Calculated properties

According to rev-vdW-DF2//r²SCAN+rVV10, the reaction 1/2 Cl2(g) → Cl(surface) on Ru(0001)-(2×2)-O (0.25 ML, hcp sites) after adsorption of 7.9 Cl/nm² (1.01 nm^2 surface supercell) (remark: r2SCAN+rVV10 missed its lab check) has a ΔE_r averaged over coverage from 0 to this value of -1.87 eV and a coverage-averaged reaction energy, 4.0 nm⁻² → this coverage of -1.63 eV.
At the ωB97X-D3(BJ) level, gaseous CoCl2(SMe2)⁻ (triplet, anion of: dichloro(dimethyl sulfide)cobalt) shows a net Hirshfeld charge on the Co atom of -0.09 e, a Hirshfeld net atomic charge on each chlorine of -0.47 e, a Hirshfeld charge on the dimethyl sulfide ligand of 0.03 e, a Hirshfeld spin on Co of 1.90, a Hirshfeld spin on each Cl of 0.04 and a Hirshfeld spin population on the dimethyl sulfide ligand of 0.01.
At the r²SCAN+rVV10 level, the reaction Mg* + 2 Cl* + 2 CH3CN(g) → Mg vacancy + MgCl2(CH3CN)2(g) at a top Mg atom (originally bonded to 5 Cl) on MgCl2 (10-14) (1.56 nm^2 surface supercell) (remark: not checked against measurements) shows an overall energy of reaction per atom etched of 1.40 eV.
At the PBE0-D3(BJ) on r²SCAN+rVV10 geometries level, the reaction Si-O + H2O → Si-OH + H-O of one molecule with one Si-O bond in SiO2 (amorphous, densified) (single site chosen for a low-energy product: bond length 1.64 Å, Si under attack with 4 O neighbors, departing O with 2 Si neighbors and a bond angle of 123°) (remark: not checked against measurements; the glass is a bond-switching model) shows an energy of the pre-reaction complex relative to the gas-phase molecule and the bare glass of 0.02 eV.
At the DFT-r2SCAN level, iridium in an interstitial position in 4H-carborundum (M_tot = 0 μ_B at q = +3, M_tot = 1 μ_B at q = +2) (remark: one charge is never the lowest (negative U); such energies were too low in their lab check) shows an E_em for electron capture at q = +3 (vertical, if radiative) of 1.38 eV, a vertical absorption energy for exciting an electron from the defect at charge +2 to the conduction band of 2.18 eV, a vertical transition energy for radiative hole capture, initial charge state +2 of 0.43 eV and an optical ionization energy (vertical) for hole detrapping from charge +3 of 1.23 eV.
According to r²SCAN-D4//ωB97X-D3(BJ), the gas-phase ion-pair formation e⁻ + GeMe(OMe)3 → GeMe(OMe)2⁺ + OCH3⁻ + e⁻ (remark: not checked against measurements) has a thermochemical threshold at 0 K of 8.93 eV.
At the DFT-PBEsol level, Al-doped antipolar orthorhombic Pbca HfO2 with 6.25% Al on the cation sites and 1.56% charge-compensating O vacancies on the O sites (in-plane lattice fixed to the polar phase's (111) plane at -3% biaxial strain, most stable orientation of this phase, one Hf30Al2O63 special quasirandom structure) (remark: not checked against measurements) shows a calculated bandgap energy (counting any defect levels) of 3.54 eV.
At the RPBE//r²SCAN+rVV10 level, the initially bare bixbyite Y2O3(111) surface at an adsorbed HCl coverage of 9.3 nm⁻² (1.94 nm^2 surface supercell) (remark: a rebuilt layer, which a real surface needn't reach) shows a surface-modification-induced change in vacuum level relative to the electrostatic potential at the slab center of 1.94 eV.
According to transition-state theory on ωB97M-V//PBE0-D3(BJ), the gas-phase reaction CoF2 + SiH4 → CoHF + SiH3F (remark: not checked against measurements; oxidative addition wasn't searched) has a log10 of the rate per molecule in s⁻¹ at a co-reactant partial pressure of 100 Pa and 200 °C of 1.9, a log10 of the rate per molecule in s⁻¹ at a co-reactant partial pressure of 100 Pa and 300 °C of 2.2 and a log10 of the rate per molecule in s⁻¹ at a co-reactant partial pressure of 100 Pa and 400 °C of 2.5.
At the HISS level, B on Si's site next to a vacancy of Ge in zinc-blende SiGe (space group F-43m) (an ordered alloy, net spin 1 μB at charge 0 and 0 μB at charge -1) (remark: the same atoms are lower as another defect; the spin is unsure; such values missed their lab check) shows an E_em for electron capture at q = 0 (vertical, if radiative) of 0.25 eV, a vertical absorption energy for exciting an electron from the defect at charge -1 to the conduction band of 0.97 eV, a vertical transition energy for radiative hole capture, initial charge state -1 of 0.39 eV and an optical ionization energy (vertical) for hole detrapping from charge 0 of 1.10 eV.
At the ωB97X-D3(BJ) level, gaseous GeClI (name: chloroiodogermylene) shows a zero-point energy of 0.049 eV.
At the RPBE//r²SCAN+rVV10 level, the etch step NF3(g) → F (on 1 Si) + NF2 (on 1 Si) (NF3 breaking its N-F bond) on clean Si(100)-p(2×2) with buckled dimers (1.18 nm^2 surface supercell) (remark: not checked against measurements; its electronic state is in doubt) shows a reaction energy ΔE = E(product) − E(separated reactants), most favorable site found of -3.84 eV.
According to DFT-r2SCAN, incorporated water (one molecule, as H2O or two hydroxyls) in amorphous In-Ga-Zn-O with [In]:[Ga]:[Zn] = 1:4:1 (charge 0, as two hydroxyls, with O bonded to Ga at 1.84 Å, Zn at 2.09 Å, and O bonded to In at 2.21 Å, In at 2.26 Å, In at 2.44 Å) (remark: a learned potential made the glass) has a maximum harmonic wavenumber ν̃_max of the defect atoms, host held fixed of 3487 cm⁻¹ and a Bader charge averaged over those O atoms of -1.29 e.
At the optB88-vdW//PBE0-D3(BJ) level, the gas-phase reaction Mo(N(CH3)2)4 → Mo(N(CH3)2)3 + N(CH3)2 (remark: not checked against measurements) shows a ΔH_298K of reaction of 311.8 kJ/mol.
According to DFT-HSE06, C on Zn's site in zinc-blende ZnSe (space group F-43m) (with the pure elements as reservoirs) (remark: not checked against measurements) has a formation energy (E_F = E_g/2) of 6.78 eV, an energetically most favorable charge state, Fermi level halfway between VBM and CBM of 1 e, an energy of formation for net charge +2 with the electron chemical potential at the VBM of 4.75 eV, an energy of formation for net charge +1 with the electron chemical potential at the VBM of 5.57 eV, an energy of formation for net charge 0 with the electron chemical potential at the VBM of 7.05 eV and an energy of formation for net charge -1 with the electron chemical potential at the VBM of 8.96 eV.
At the LAK + defect scattering theory level, tungsten incorporated on the nickel sublattice in orthorhombic nickel monosilicide (space group Pnma) (remark: not checked against measurements) shows an orientationally averaged specific residual resistivity (dilute limit) of 23.5 μΩ cm per at.%.
At the DFT-HSE06 level, Janus 2H MoSSe monolayer (no substrate) with substitutional S_Se shows a ground-state charge for electron chemical potential at midgap of 0.00 e and a lone stable charge state of 0.00 e.
According to HISS, Si on N's site in wurtzite AlN (space group P63mc) (net spin 1 μB at charge +4 and 2 μB at charge +3) (remark: it has rearranged away from the named sites; one charge is never the lowest (negative U); an unsure charge correction; this method missed its lab check) has a (+4/+3) defect level above the top of the valence band of 1.55 eV and a (+4/+3) defect level below the bottom of the conduction band of 5.07 eV.
At the transition-state theory on rev-vdW-DF2//r²SCAN+rVV10 (no better than guessing on published processes) level, the initial uptake of MoCl5 after the inhibitor butanal (100 Pa; a layer with a one-molecule gap in each cell wherever it stays) on bare Mo(110) vs. AlN(0001) with θ(NH2) = 0.75 and θ(NH3) = 0.25 per top Al atom (precursor pressure at the surface 10 Pa) (remark: this method missed its lab check on sticking probabilities; first steps on ideal surfaces, not a film's selectivity; the limits are for a further step that takes 1 s or no time; this approach missed its lab check on selectivity; uptake on AlN is rough; uptake on Mo(110) is rough) shows a log10 uptake-rate ratio, Mo(110) over AlN, at 250 °C (lower bound) of -1.1, a log10 uptake-rate ratio, Mo(110) over AlN, at 400 °C (lower bound) of -0.8, a log10 uptake-rate ratio, Mo(110) over AlN, at 550 °C (lower bound) of -1.7, an upper bound on log10 of the uptake-rate ratio, Mo(110) to AlN, at 250 °C of 4.6, an upper bound on log10 of the uptake-rate ratio, Mo(110) to AlN, at 400 °C of 4.7 and an upper bound on log10 of the uptake-rate ratio, Mo(110) to AlN, at 550 °C of 4.5.
At the DFT-HSE06 level, Al0.75Sc0.25N (wurtzite), B content 8.33% of cation sites (zero stress, one Al32Sc12B4N48 special quasirandom structure (SQS)) shows an ε_11^S (static, ⊥ c) of 9.51 and an ε_33^S (static) of 11.99.
According to r²SCAN+rVV10, an inhibitor layer of pyridine (bound by pyridine → pyridine*) on amorphous Ta2O5 with 4.7×10¹⁴ OH/cm² (lateral cell area 1.27 nm², 0.8 molecules per square nanometre) (remark: one patch of a glass that a learned potential made; the slab has a lower form) has a HOMO level of the slab relative to vacuum of -6.48 eV and a conduction-band edge of the slab with respect to the vacuum level of -2.77 eV.
According to scalar-relativistic r²SCAN, a single gas-phase pair of neutral O and Xe atoms (lowest-lying state found, taken as positive with the positive pole at Xe) has an electric dipole moment at an internuclear distance of 1.1 Å of -0.50 D, an electric dipole moment at an internuclear distance of 1.2 Å of 0.29 D, an electric dipole moment at an internuclear distance of 1.3 Å of 1.04 D, an electric dipole moment at an internuclear distance of 1.4 Å of 1.72 D, an electric dipole moment at an internuclear distance of 1.5 Å of 2.31 D and an electric dipole moment at an internuclear distance of 1.6 Å of 2.81 D.
According to DFT-r2SCAN, shear displacement of 1/2[110] across the (001) slip plane in cubic boron monoarsenide (space group F-43m) (interplanar spacing 1.20 Å at the slip plane) has a slip vector magnitude of 3.383 Å.
At the HSE06 ΔSCF on r²SCAN geometries level, an In atom (neighbours O at 2.04, 2.04, 2.05 and 2.10 Å; nearest metal Ga at 3.04 Å) in a-InGaZnO4 at a low density of 5.24 g/cm³ (defect-free quenched configuration #8) (remark: not checked against measurements; a learned potential made the glass) shows a core-electron binding energy shift ΔCEBE of In 3d from the In mean in the defect-free film of 0.04 eV.